Simulation summary

formula & system & theory & energy of hydrolysis to H2S [eV per H₂O] \\
\hline
tetragonal silicon disulfide & anion: S & r2SCAN & -1.23 \\